rutile SnO2 [P42/mnm] (+0.75% biaxial strain in the (001) plane) was studied in PBE, where its hole mass (harmonic mean over directions) equals 1.471 m_e, its energy relative to the unstrained cell equals 1.041 meV/atom and its mean in-plane stress, positive in tension equals 1.988 GPa.
Within SCAN, cubic Ca₄Te₃S [Pm3̄m] is found to have a hole mass (harmonic mean over directions) of 0.367 m_e and an energy of mixing from CaS and CaTe in the Fm-3m structure of 83.94 meV/atom.
half-Heusler ScNiSb ((111) in-plane biaxial strain of +0.5%) was studied in AM05, where its hole mass (harmonic mean over directions) equals 0.360 m_e.
Within RPBE, antifluorite lithium oxide is found to have a hole mass (harmonic mean over directions) of 1.379 m_e.
rock-salt strontium selenide ([001] axis strained uniaxially by +0.75%) was studied in PBE, where its hole mass (harmonic mean over directions) equals 0.423 m_e, its energy relative to the unstrained cell equals 0.495 meV/atom and its uniaxial stress, positive in tension equals 0.658 GPa.
Within PBEsol, trigonal HfSiC₂ [P3m1] (remark: doubtful) is found to have a hole mass (harmonic mean over directions) of 0.842 m_e.
B4 zinc oxide ((0001) in-plane biaxial strain of +1.5%) was studied in PBE, where its hole mass (harmonic mean over directions) equals 0.395 m_e, its energy relative to the unstrained cell equals 3.545 meV/atom and its mean in-plane stress, positive in tension equals 2.994 GPa. Experiment gives unstrained ZnO (P63mc) a hole mass of 0.59 m_e (overall value).
rock-salt PbSe [Fm-3m] (+3.6% uniaxial strain along [001], other dimensions held) was studied in PBEsol (remark: doubtful: the gap is so narrow that the bands may be inverted), where its hole mass (harmonic mean over directions) equals 0.107 m_e. As measured, unstrained PbSe (halite, Fm-3m) has a hole mass of 0.34 m_e.
B1 cesium fluoride (under 4 GPa pressure) was studied in GLLB-SC, where its hole mass (harmonic mean over directions) equals 1.111 m_e.
Within PBEsol, delafossite LaCuO2 [R-3m] (remark: doubtful) is found to have a hole mass (harmonic mean over directions) of 1.941 m_e.
GaB2N2P [P3m1] (on the lattice of AlB2N2P) was studied in r²SCAN+SOC, where its hole mass (harmonic mean over directions) equals 0.378 m_e.
Within r2SCAN, stishovite (silica) [P4₂/mnm] (under 8 GPa pressure) is found to have a hole mass (harmonic mean over directions) of 1.202 m_e.
Within PBE+D3, alpha-boron suboxide (remark: doubtful) is found to have a hole mass (harmonic mean over directions) of 0.560 m_e.
AlH3 [R-3c] (at 15 GPa) was studied in PBE, where its hole mass (harmonic mean over directions) equals 0.802 m_e.
orthorhombic HAlO₂ [Pmn2₁] was studied in PBEsol (remark: doubtful), where its hole mass (harmonic mean over directions) equals 0.903 m_e.
cubic cesium iodide [Fm3̄m] was studied in r2SCAN, where its hole mass (harmonic mean over directions) equals 1.267 m_e.
tetragonal BaAg₂S₂ [I4/mmm] was studied in r2SCAN, where its hole mass (harmonic mean over directions) equals 0.961 m_e.
Within LDA, zinc-blende SiGe [F4̄3m] ((001) in-plane biaxial strain of +0.5%) is found to have a hole mass (harmonic mean over directions) of 0.163 m_e, an energy relative to the unstrained cell of 0.524 meV/atom and a mean in-plane stress, positive in tension of 0.808 GPa.
3R-CuRhO₂ was studied in rSCAN, where its hole mass (harmonic mean over directions) equals 2.078 m_e.
Within PBE, rutile magnesium fluoride [P4₂/mnm] (+2% axial strain along [001] at fixed cross-section) is found to have a hole mass (harmonic mean over directions) of 3.098 m_e.
fluorite-type barium fluoride (under 10 GPa pressure) was studied in PBEsol (remark: doubtful), where its hole mass (harmonic mean over directions) equals 2.968 m_e.
Within PBE, trigonal SrMg₂N₂ [P3̄m1] ((0001) in-plane biaxial strain of +0.8%) is found to have a hole mass (harmonic mean over directions) of 0.365 m_e and a mean in-plane stress, positive in tension of 1.518 GPa.
trigonal GaBNP [P3m1] ((0001) in-plane biaxial strain of +3%) was studied in r2SCAN, where its hole mass (harmonic mean over directions) equals 0.377 m_e, its energy relative to the unstrained cell equals 26.89 meV/atom and its mean in-plane stress, positive in tension equals 11.44 GPa.
Within GLLB-SC, β-cristobalite-type GeO2 [I-42d] (remark: doubtful) is found to have a hole mass (harmonic mean over directions) of 3.043 m_e.
rhombohedral GaAlN₂ [R3̄m] was studied in r2SCAN (remark: doubtful), where its hole mass (harmonic mean over directions) equals 0.851 m_e.
cubic zinc sulfide (under 12 GPa pressure) was studied in GLLB-SC, where its hole mass (harmonic mean over directions) equals 0.401 m_e. Experiment gives ZnS (zincblende, F-43m) at ambient pressure a hole mass of 0.59 m_e (300 K).
BaAlGeH [P3m1] (-2% biaxial strain in the (0001) plane) was studied in r2SCAN (remark: doubtful), where its hole mass (harmonic mean over directions) equals 0.258 m_e.
Within PBE+D3(BJ), berndtite (tin disulfide) [P3̄m1] ((0001) in-plane biaxial strain of +0.75%) (remark: doubtful) is found to have a hole mass (harmonic mean over directions) of 0.563 m_e.
Within PBEsol, InBN2 [P-4m2] is found to have a hole mass (harmonic mean over directions) of 0.294 m_e, a shear modulus (Hill average) of 114.5 GPa, a Young's modulus (Hill average) of 292.6 GPa, an elastic constant C11 of 399.9 GPa and an elastic constant C12 of 73.41 GPa.
rock-salt NaCl [Fm-3m] was studied in PBEsol, where its hole mass (harmonic mean over directions) equals 1.249 m_e, its shear modulus (Hill average) equals 15.29 GPa, its Young's modulus (Hill average) equals 38.36 GPa, its elastic constant C11 equals 55.34 GPa and its elastic constant C12 equals 11.32 GPa. Experimentally, it has a shear modulus of 15 GPa (300 K), a Young's modulus of 39 GPa, a C11 of 49.6 GPa (single crystal, 300 K, adiabatic, ultrasonic) and a C12 of 12.3 GPa (rock-salt, single crystal, 293 K).
Within PBEsol, tetragonal LiPN₂ [I4̄2d] (under 20 GPa pressure) is found to have a hole mass (harmonic mean over directions) of 1.249 m_e.
Within LDA, cubic barium oxide [Fm3̄m] (at the lattice parameters of SrO) is found to have a hole mass (harmonic mean over directions) of 0.743 m_e.